DFT results

## Ba6Sr8Ca in R-3
GGA-PBEsol results
formation energy: 0.04 eV per atom